Simulation summary

Si(100)-(2×1), with one H on each dimer atom, etch step F2(g) → F (on a further Si and a further Si) + F (on the site's own Si), with the surface's Si-Si parted (the first reaction of F2 near the Si-Si back bond of (*Si)2SiF2; once the site has reacted with 1 HF), 1.18 nm² cell by RPBE//r2SCAN+rVV10 (remark: not checked against measurements) → reaction energy from the separated reactants to the product -4.92 eV
surface reaction cyclo[CH(O)CHCHCHCH](ads) → Cp(ads) + O(ads) on Ir(111) by r2SCAN+rVV10//rev-vdW-DF2 (remark: not checked against measurements) → reaction energy with each species adsorbed separately -0.50 eV
*SiH₃OH → *SiH₂OH + *H over Mo(321) by r2SCAN+rVV10//rev-vdW-DF2 (remark: not checked against measurements) → reaction energy with each species adsorbed separately -1.12 eV
the reaction CH3C(C)C(CH2)O* + O* → CH3C(C)C(CH)O* + OH* on Ru(0001) by r2SCAN+rVV10//rev-vdW-DF2 (remark: not checked against measurements) → reaction energy with each species adsorbed separately 0.87 eV
cleavage of surface-bound acetylacetonate into adsorbed CH₃C(O)CHC(CH₂)O and one hydrogen adatom on the (111) face of Ni, acac: acetylacetonate by rev-vdW-DF2 (remark: not checked against measurements) → reaction energy with each species adsorbed separately -0.05 eV
ZnI* + H* → Zn* + HI* on the Cu(111) surface by rev-vdW-DF2 (remark: this method puts whole depositions too far uphill) → reaction energy with each species adsorbed separately 1.41 eV
the reaction WF6* + SiI3* → WF5* + SiFI3* on Si-terminated tetragonal WSi2(112) by RPBE//rev-vdW-DF2 (remark: this method puts whole depositions too far uphill) → reaction energy with each species adsorbed separately 0.44 eV
amorphous SiO₂ with 4.1 OH/nm², reaction O-[C3H9Si]* + HfCp2Me2 → O-Hf(C5H5)2Me* + [C3H9Si]Me (HfCp2Me2 = bis(cyclopentadienyl)dimethylhafnium) at a full inhibitor layer of (dimethylamino)trimethylsilane (bound by SiMe3(NMe2) + H* → SiC3H9* + C2H7N; 2.8 per nm²), 1.45 nm² surface unit cell by r2SCAN+rVV10 (remark: not checked against measurements; one patch of a glass that a learned potential made; the slab has a lower form) → reaction energy to the adsorbed products, relative to the separated reactants -0.19 eV, ΔE_rxn (separated reactants → separated products) -0.73 eV
reaction Co(iPr-amd)2* → Co(CH3CH(CH3)NC(CH3)NC(CH3)CH3)(iPr-amd)* + H* on Co/Si-terminated CoSi(100), iPr-amd: N,N'-diisopropylacetamidinate by r2SCAN+rVV10//rev-vdW-DF2 (remark: this method puts whole depositions too far uphill; the energy of spin polarization is rev-vdW-DF2's; close to its periodic image, so may depend on the cell's size; may be bound too weakly, as this method favours another spin; the slab's lower magnetic state isn't used) → reaction energy with each species adsorbed separately 0.44 eV
*BHF₂ → *BHF + *F over W(110) by optB88-vdW//rev-vdW-DF2 (remark: not checked against measurements) → reaction energy with each species adsorbed separately -0.27 eV
CH₃C(CH₃)NCHC(a) → CH₃C(CH₂)NCHC(a) + H(a) on the Si-terminated (111) face of NiSi₂ by RPBE//rev-vdW-DF2 (remark: not checked against measurements) → reaction energy with each species adsorbed separately 0.20 eV
reaction Rh(acac)(cod)* + O* → Rh(cyclo[CH2CH2CHCHCH2CHCHCH])(acac)* + OH* on Rh(111), acac: acetylacetonate, cod: 1,5-cyclooctadiene by rev-vdW-DF2 (remark: this method puts whole depositions too far uphill) → reaction energy with each species adsorbed separately 0.00 eV
reaction SiCl4* → SiCl3* + Cl* on Si-terminated tetragonal MoSi2(112) precovered with 3.2 CH per nm², 1.24 nm² surface supercell by r2SCAN+rVV10//rev-vdW-DF2 (remark: not checked against measurements) → reaction energy with each species adsorbed separately -1.90 eV
amorphous Si3N4 with 4.3 NH2 and 4.3 NH per nm², reaction WF6 → WF5* + F* at a full inhibitor layer of acetylacetone (enol) (bound by Hacac + NH2* → C5H7O2* + NH3; 3.4 per nm²), less one molecule per cell,, 1.16 nm² cell by HSE06-D3(BJ)//r2SCAN+rVV10 (remark: not checked against measurements; a product has no bond to the surface, and might desorb; a surface atom is drawn up, over an unknown barrier; its edge-sharing tetrahedra may be unusually reactive; one patch of a glass that a learned potential made; the slab has a lower form) → reaction energy to the adsorbed products, relative to the separated reactants -1.17 eV